First-principles data

At the r2SCAN-L level, Mn at the Nb position in Cr3Si-type Nb3Si (1 in 24) (remark: doubtful: it includes the strain energy of another functional's geometry) shows a ΔE_sub of 0.27 eV.

At the r2SCAN level, Pd at the Ir position (next to 8 Ir and 4 Ru) in Ir3Ru [P4/mmm] (1 in 24) shows a ΔE_sub of 0.59 eV.